Ba4 Ir3 O10 in Cmce
functional: DFT (r2SCAN)
ΔH_f: -2.0 eV/atom

Pm3Er in P63/mmc
functional: PBEsol, at 300 K with vibrations
PBEsol volume at 300 K including vibrational effects: 32.01 A^3/atom

Ba1 O8 P2 Ti1 in C2/c, temperature: 300, mass of: Ba, mass: 87.6
functional: Boltzmann equation in the hybrid HSE06, with Ba's mass set to 87.6
direction-averaged lattice thermal conductivity κ_lat at 300 K from the HSE06 phonon BTE with one element's atomic mass altered: 1.82 W/m·K
largest principal value of the HSE06 BTE lattice thermal conductivity tensor at 300 K after mass substitution on one element: 2.53 W/m·K
smallest principal value of the HSE06 BTE lattice thermal conductivity tensor at 300 K with the mass of one element artificially altered: 1.15 W/m·K
phonon thermal conductivity anisotropy (highest/lowest direction) at 300 K from the Boltzmann equation in HSE06, with mass substitution on one element: 2.20
average isotopically pure lattice thermal conductivity at 300 K (BTE, HSE06, atomic mass of one element changed): 1.83 W/m·K
average fractional linewidth Γ/ω at T = 300 K from the HSE06 phonon BTE with a fictitious mass for one atomic species: 3.81 %

B4 Nb1 V2 in Immm, (001) surface plane
functional: DFT (r2SCAN)
work function: 3.8 eV

Ag2 Mg1 in Cmcm
functional: DFT (r2SCAN)
ρ_ph(300 K) along the most conductive axis: 3.96 micro-ohm cm

K1 Pb1 Pd2 in Pmmn
functional: DFT (r2SCAN)
crystal density: 7.06 g cm⁻³
decomposition energy (negative if stable): 24 meV/atom
cohesive energy E_c: 3.23 eV/atom
DOS(E_F): 0.38 per eV per atom

tetragonal BiOBr in P4/nmm
functional: HSE06+D3
ΔH_f: -1.2 eV/atom
experimental value: formation enthalpy = -297 kJ/mol, or -1.03 eV/atom

Fe2 La2 Te5 in Cmc2_1
functional: hybrid DFT (HSE06)
calculated E_gap: 0.6 eV